DFT results

According to r²SCAN+rVV10 with HSE06 band edges, V3B2(100) (P4/mbm)/InF3(01-12) (R-3c) (remark: this method failed a lab check: a barrier's change between two metals on one substrate) has an electron barrier of -0.104 eV and a hole barrier of 6.54 eV.
At the HSE06+SOC level, the junction between GaSb and AlAs0.5Sb0.5, coherently strained to (001)-oriented AlAs0.55Sb0.45 shows an electron barrier from the first layer into the second of -0.0240 eV, a hole barrier from the first layer into the second of 0.940 eV, a theoretical first layer's gap of 0.650 eV and a theoretical second layer's gap of 1.57 eV.
According to r²SCAN+rVV10, RbH(100) (Fm-3m)/Si(100) (Fd-3m) has a shortest distance across of 1.52 Å and an interface dipole of -1.72 eV.
According to r²SCAN+rVV10, Fm-3m NaBr(100) on R-3m RbHoSe2(0001), fit 2 has a work of separation of 0.127 J/m², a shortest distance across of 3.41 Å and an interface dipole of 0.352 eV.